Compound & Symmetry & Functional & Remark & net spin moment [μB per atom] \\
\hline
LiSi2N3 & #60 & HSE06 & - & 0.00 \\
Ta8Mn7In5 & #47 & r²SCAN & - & 0.00 \\
Bi3O2SeSCl & #107 & r2SCAN+rVV10 & - & 0.00 \\
WO2 (tungsten dioxide) & #60 & r²SCAN & - & 0.00 \\
Hf6Zr2C & #164 & r²SCAN & - & 0.00 \\
Co2Rh3 & #164 & r²SCAN & - & 0.00 \\
Ta4Nb2O15 & #12 & r²SCAN & - & 0.00 \\
Ta2S5 & #15 & r2SCAN+rVV10 & - & 0.00 \\
Rh2Se3 & #148 & r²SCAN & - & 0.00 \\
Co7NiSi16 & #225 & r²SCAN & - & 0.00 \\
Pb2InGaTe5 & #61 & r2SCAN+rVV10 & - & 0.00 \\
Th2IrCd & #225 & r²SCAN & - & 0.00 \\
HfMo4C5 & #166 & r²SCAN & - & 0.00 \\
Sm2Pt9Al14 & #139 & PBEsol & 4f moments left out & 0.00 \\
ScHfPt6 & #123 & r²SCAN & - & 0.00 \\
CuFeRh2O5 & #187 & r2SCANh & - & 0.00 \\
Sn2NbSiS6 & #166 & r2SCAN+rVV10 & the magnetic order is undecided & 0.03 \\
CrTiMoO6 & #65 & r2SCAN+U & - & 0.44 \\
SrAlSbO4 & P4/nmm & r²SCAN & - & 0.00 \\
PdTi3O8 & #47 & HSE06 & - & 0.00 \\
2H-tungsten disulphide & - & r2SCAN+D4 & - & 0.00 \\
HoOsIr2B & #123 & r²SCAN & 4f moments left out & 0.00 \\
CsMnIrH6 & P213 & r²SCAN & - & 0.00 \\
Sc2SbS5 & #5 & r2SCAN+rVV10 & - & 0.00 \\
N3S3Cl3 & #11 & HSE06+D3 & - & 0.00 \\
Sr2LaTaO6 & Pc & r²SCAN & - & 0.00 \\
CaPbCu2F8 & P4/mcc & r2SCAN+U & the magnetic order is undecided & 0.00 \\
C5H4O3N2S2 & P-1 & r2SCAN+rVV10 & - & 0.00 \\
YAuRu2O6 & #14 & r²SCAN & - & 0.00 \\
BaCo2Ge2 & #139 & r²SCAN & - & 0.00 \\
Mg3TaO5 & #1 & r²SCAN & - & 0.00 \\
ordered In0.4Ga0.6N & #5 & r²SCAN & - & 0.00 \\